[LDA] Ba4In2O in I41/amd: density of states within about 0.4 eV of the Fermi level = 0.382 states/eV per atom